We ran transition-state theory on r2SCAN+rVV10 on the reaction O-H* + HfCl4 → O-HfCl3* + HCl at a full inhibitor layer of dichlorodimethylsilane (bound by SiMe2Cl2 + H* → SiC2H6Cl* + HCl; 3.3 per nm²) on a-HfO2 with a surface OH coverage of 6.7 per nm² (1.19 nm² supercell, gas pressure 10 Pa) (remark: not checked against measurements; one patch of a glass that a learned potential made; with estimated vibrations) and found that its log10 k in s⁻¹ for the product desorption step at 250 °C is 12.6 and its log10 of the reactive sticking probability at 250 °C is -17.9.